Computed values

Ho-doped polar orthorhombic Hf0.5Zr0.5O2 (Pca2₁) with Ho on 6.25% of cation sites and charge-compensating vacancies on 1.56% of O sites, zero stress, single Hf15Zr15Ho2O63 SQS, homogeneous polarization switching via the tetragonal phase by LDA (remark: not checked against measurements) → polarization reversal barrier 39.6 meV per formula unit, E_reversed − E_initial (dopants fixed in place) 14.3 meV per formula unit, c-axis spontaneous polarization, half the polarization change on switching 51.5 μC/cm²
amorphous In-Ga oxide (In:Ga = 3:1), O atom (neighbours In at 2.03 Å (which has 6 O), In at 2.09 Å (5 O), In at 2.16 Å (6 O)), defect-free, quenched sample 7, 1 eV broadening, energy scale calibrated to ZnO's measured peak by LAK with a full core hole on r2SCAN geometries (remark: not checked against measurements; a learned potential made the glass) → peak absorption cross section at the oxygen K edge (1st peak out of 3) 1.12 Mb, O K-edge XAS peak cross-section (peak 2 of 3) 0.73 Mb, σ_peak (O K-edge XAS, peak 3 of 3) 0.43 Mb
reaction of IrF6 with CH3CH2OH to form Ir(CH3CH2O)F5 and HF in the gas phase by r2SCAN-D4//ωB97X-D3(BJ) (remark: the same calculation in ωB97M-V missed its lab check on activation energies; strong spin-orbit coupling is left out) → ΔH_act at 298 K (quartet PES, separated reactants as zero) 119.5 kJ/mol
CaF2 [Fm-3m], vacancy of F next to interstitial H, charge 0, Td symmetry, atom: the defect's H, with 4 Ca and 6 F as neighbours by r²SCAN (remark: the H fills the vacancy) → on-site IFC along the stiffest principal axis (rest of the lattice fixed) 3.35 eV/Å², intermediate principal value of the onsite force-constant tensor Φii (all other atoms clamped) 3.33 eV/Å², self-force constant along the softest principal axis with the rest of the lattice frozen 3.31 eV/Å², ΔZPE (H − D, harmonic approximation) 51 meV
amorphous SiO2 with 4.1 OH per nm², etch step (*O)Si(OH)3 + H2O(g) + H2O(g) → *OH + H2O(g) + Si(OH)4(g) (H2O breaking the last Si-O back bond, with a second H2O as the proton's relay; once the site has reacted with 1 H2O), at a site where one Si atom starts bonded to O at 1.61, O at 1.62, O at 1.63, O at 1.64 Å, 1.45 nm² cell by rev-vdW-DF2//r2SCAN+rVV10 (remark: not checked against measurements; one patch of a glass that a learned potential made; one site of one small amorphous model; the surface is metastable, as it has a lower form) → initial-state coadsorption energy E_coads for both molecules (negative values indicate binding) -1.28 eV, overall reaction energy, separated reactants to separated products 0.69 eV, overall reaction energy at the most favorable site found, separated reactants to separated products 0.61 eV, energy change from the separated reactants to the products as adsorbed, desorption not included -0.93 eV, total desorption energy of both gaseous products 1.62 eV
clean aluminum (111) surface, ordered monolayer of the amine C6H7N (R-NH2 → RNH2*, R = phenyl), grafting density 4.84 molecules/nm², 2 per simulation cell by r2SCAN+rVV10 on rev-vdW-DF2 geometries (remark: not checked against measurements; a thicker slab binds a little more weakly; not every molecule is bonded to the surface) → grafting energy per molecule from the vapour onto the ungrafted surface (favourable when negative) -0.84 eV
(2×1)-reconstructed Si(100) surface with each dimer atom capped by a single H, band of the symmetric stretch of H bonded to Ru and Si (mixed with the antisymmetric stretch of H bonded to Ru and Si; one mode per cell) at the reacting site after the step Si-H* + Ru(EtCp)(dmpd) → Si-Ru(EtCp)* + Hdmpd (dmpd = 2,4-dimethylpentadienyl), supercell cross-section 1.2 nm² by GGA-PBEsol (remark: not checked against measurements; the product may have lower forms; rough, from few k-points) → per-cell infrared absorption intensity summed over x and y in the surface plane 58 km/mol
4H-SiC [P63mc], interstitial Ag, 4H polytype, charge 0, spin 1/2, about Cs symmetry, nucleus: C with 3 Si at 1.77 to 1.85 Å and 1 Ag at 2.00 Å, 3.34 Å from the atom with the most spin by HSE (remark: this charge is never the stable one) → isotropic HFCC for ¹³C 6.85 MHz, axial component b of the carbon-13 hyperfine tensor (A∥ = a + 2b) 5.90 MHz, Voronoi spin population of the atom 0.054 electrons, s-projected spin magnetization within the atom's PAW sphere 0.002 electrons, p-orbital spin population in the atom's PAW sphere 0.032 electrons
non-crystalline In-Zn oxide of metal composition In:Zn = 2:1, O atom (bonded to 2 In and 1 Zn; to 3 In and 1 Zn without the defect; 1.68 Å from the defect) at interstitial H (charge -1; as a hydroxyl; nearest metals In at 2.4 Å, In at 2.7 Å, In at 2.7 Å, In at 2.8 Å and Zn at 2.8 Å) by LAK on r2SCAN geometries (remark: such values missed their lab check; a learned potential made the glass; the structure isn't a minimum in HSE06; it may ionize in a larger cell; metals trap two of the electrons, and in HSE06 such forms are almost never as stable as charge +1) → ¹⁷O C_Q -2.45 MHz
wurtzite aluminum nitride [#186], germanium–magnesium complex (Ge_{Al}–Mg_{Al}), charge 0, atom: N with 1 Ge at 1.83 Å, 2 Al at 1.88 to 1.89 Å and 1 Mg at 2.05 Å, 1.8 Å from the defect by r²SCAN → ground-state q_Bader(N) -2.10 e, defect-induced change in the Bader charge on nitrogen 0.31 e
isolated Ti adatom on strained Ir(111) (in-plane εxx = εyy = −3%) by RPBE (remark: the same calculation in r2SCAN+rVV10 missed its lab check on metal adatoms) → adatom adsorption energy E_ads (gas-phase atom as zero, negative if bound) -5.849 eV
a-InGaZnO (In:Ga:Zn = 1:2:1), Zn atom (bonded to 4 O at 1.92 to 2.09 Å), quenched sample no. 7, free of defects by HSE06 on r2SCAN geometries (remark: such values missed their lab check; a learned potential made the glass) → ⁶⁷Zn quadrupolar coupling constant C_Q -23.4 MHz